{"compound": "rhombohedral BaBiO3", "space_group": "R-3", "system": "Zr substituting for Bi (site 1 of 2), 1 in 8", "method": "r²SCAN", "lattice constant a [Å]": 6.157, "lattice constant c [Å]": 14.95, "mean distance from the doped site to its 6 nearest neighbours [Å]": 2.108, "change in volume per atom [%]": -1.340}
{"compound": "In1 N6 Sc4 Y1", "space_group": "P-3m1, No. 164", "system": "phosphorus atom occupying a nitrogen lattice site (P_N) (next to 3 Sc and 3 Y), 1-in-18 replacement", "method": "r²SCAN", "lattice constant a [Å]": 3.291, "lattice constant c [Å]": 16.01, "mean distance from the doped site to its 6 nearest neighbours [Å]": 2.517, "change in volume per atom [%]": 3.241}
{"compound": "Al4 Ni1 Pt1 Ru2", "space_group": "P4/mmm, No. 123", "method": "PBEsol", "lattice constant a [Å]": 4.250, "lattice constant c [Å]": 5.807, "density [g/cm³]": 8.928, "mean distance to the nearest neighbour [Å]": 2.559, "mean distance from Ni to its 8 nearest neighbours [Å]": 2.604}
{"compound": "Co1 K2 O4 Sn1", "space_group": "I-4, No. 82", "method": "r²SCAN", "lattice constant a [Å]": 5.946, "lattice constant c [Å]": 7.377}
{"compound": "Bi2 Ra2 Zn1", "space_group": "C2/c, No. 15", "method": "r²SCAN", "lattice constant a [Å]": 10.49, "lattice constant b [Å]": 14.84, "lattice constant c [Å]": 7.287}
{"compound": "Cs2Li2TiTe4", "space_group": "P2", "method": "PBEsol", "lattice constant a [Å]": 6.624, "lattice constant b [Å]": 6.599, "lattice constant c [Å]": 8.005, "density [g/cm³]": 4.368, "mean distance to the nearest neighbour [Å]": 2.920, "mean distance from Li to its 4 nearest neighbours [Å]": 2.768}
{"compound": "chalcopyrite CuAlS2", "space_group": "I-42d", "system": "Ge substituting for Al, 1 in 8", "method": "r²SCAN", "lattice constant a [Å]": 5.314, "lattice constant c [Å]": 10.54, "mean distance from the doped site to its 4 nearest neighbours [Å]": 2.415, "change in volume per atom [%]": 1.310}
{"compound": "B2 Ge1 Mg1 O6", "space_group": "R-3, No. 148", "system": "antimony atom occupying a magnesium lattice site (Sb_Mg), 14.3% Sb-doped", "method": "r²SCAN", "lattice constant a [Å]": 4.614, "lattice constant c [Å]": 14.67, "mean distance from the doped site to its 6 nearest neighbours [Å]": 2.262, "change in volume per atom [%]": 3.693}
{"compound": "hexagonal GeSb4Te7", "space_group": "P-3m1", "system": "Ag substituting for Sb (site 2 of 2), 1 in 12", "method": "r2SCAN+rVV10", "lattice constant a [Å]": 4.231, "lattice constant c [Å]": 23.98, "mean distance from the doped site to its 6 nearest neighbours [Å]": 3.013, "change in volume per atom [%]": -2.119}
{"compound": "Ta2S", "system": "sheet", "method": "r²SCAN", "lattice constant a [Å]": 3.317, "height between the outermost atoms [Å]": 6.929}
{"compound": "S2 Sn1", "space_group": "Fd-3m, No. 227", "system": "iron atom occupying a tin lattice site (Fe_Sn), 6.25% Fe-doped", "method": "r²SCAN", "lattice constant a [Å]": 10.38, "mean distance from the doped site to its 6 nearest neighbours [Å]": 2.344, "change in volume per atom [%]": -1.469}
{"compound": "Be2 Cs1 I5", "space_group": "C2, No. 5", "method": "HSE06", "lattice constant a [Å]": 12.12, "lattice constant b [Å]": 6.300, "lattice constant c [Å]": 8.469}